Calculated properties

DFT (PBEsol) predicts that a sheet of Sc2Sb6SeSTe10 has a formation energy from the elements of -0.35 eV/atom.
DFT (PBEsol) predicts that a (11$\bar{2}$0)-cut slab of TaB$_2$ (≈9 Å thick, Ta → Nb substitution at the outermost Ta sites) has an E$_{vac}$ − E$_F$ of 4.70 eV.
r²SCAN+rVV10 predicts that the (010) face of ScVB$_2$ in P2$_1$/m, #11 (film 6.1 angstroms in thickness) has a density of states within about 0.2 eV of the Fermi energy of 0.635 states/eV per atom.
SevenNet-0 (machine-learned potential) gives the (0001) face of Au$_2$Ag in P$\bar{3}$m1, #164 (film 7.0 angstroms in thickness) an E$_{surf}$ of 0.52 J m-2.
DFT-LDA predicts that a sheet of ZrSSe in P3m1 (1 layer) has a cleavage energy E$_{cl}$ of 0.22 J m-2.
PBE0@PBE gives the (11-20) surface of HgMgSeTe in R3m (13.5 Å film) a theoretical energy band gap of 2.26 eV.
DFT (PBE) predicts that the (10$\bar{1}$0) face of RbC$_8$ in P6/mmm, #191 (film 12.8 angstroms in thickness) has a density of states within about 0.2 eV of the Fermi energy of 0.491 states/eV per atom.
DFT-LDA gives HfTe$_2$ in P$\bar{3}$m1, #164 a density of states within about 0.2 eV of the Fermi energy of 0.309 states/eV per atom and an average Fermi velocity of 5.608 10⁵ m/s.
DFT (PBEsol) predicts that the (100) surface of HfTiO4 in P-421m (4.8 Å film) (remark: doubtful: it includes the strain energy of another functional's geometry) has an E$_{surf}$ of 1.10 J m-2.
r²SCAN+rVV10 predicts that the (100) face of GaBP$_2$ in P$\bar{4}$m2, #115 (film 8.8 angstroms in thickness) has an ionisation energy of 4.89 eV.
DFT (PBE) predicts that bcc In has a density of states within about 0.2 eV of the Fermi energy of 0.466 states/eV per atom and an average Fermi velocity of 15.11 10⁵ m/s.
DFT (PBE) gives substitutional boron in a sheet of C (in-plane biaxial strain ε = +3.2%, substitution fraction 1/32) (remark: doubtful) a total spin magnetic moment of the cell of 0.500 μ_B and a maximum site-projected spin moment of 0.055 μ_B.
DFT (PBEsol) predicts that Nb$_5$W$_3$C$_8$ in I4/mmm, #139 has a density of states within about 0.4 eV of the Fermi energy of 0.402 states/eV per atom.
PET-OMAD-S (machine-learned potential) gives the (111) face of face-centered cubic Au (film 4.7 angstroms in thickness) an E$_{surf}$ of 0.94 J m-2. Experiment gives Au (Fm-3m) a mean surface energy of 1.37 J/m² (in ultra high vacuum or helium).
HSE06@PBE gives the (11-20) surface of GaAl2P3 in P3m1 (7.7 Å film) a conduction band minimum below the vacuum level of 4.07 eV.
MS2 predicts that CdAlGaTe4 in I-4 has a formation energy from the elements of -0.42 eV/atom.